Simulation summary

- methyl-terminated amorphous SiO₂ with residual OH (2.8 Si-CH₃ and 1.4 OH per nm²), a model of SiOCH, (1-ethyl-1,4-cyclohexadiene)(ethylbenzene)ruthenium adsorbed on a full inhibitor layer of bis(dimethylamino)dimethylsilane (bound by SiMe2(NMe2)2 + H* → SiC4H12N* + C2H7N; 0.7 per nm²), supercell area of 1.45 nm²: transition-state theory on rev-vdW-DF2//r²SCAN+rVV10 (remark: not checked against measurements; one patch of a glass that a learned potential made; the slab may have a lower form; with estimated vibrations) log10 of the rate constant for non-dissociative desorption in s⁻¹ at 150 °C 12.6